Simulation summary

1. Ga4N2PAs in Pm, neutral Ga-on-As antisite, 32-atom cell, from the pure elements: PET-OMAD-S (machine-learned potential) ΔE_f 0.83 eV
2. AuCu6Sn5 in P-6m2, neutral Au-on-Sn antisite (site 3 of 3), 36-atom cell, from the pure elements: PBEsol ΔE_f 0.61 eV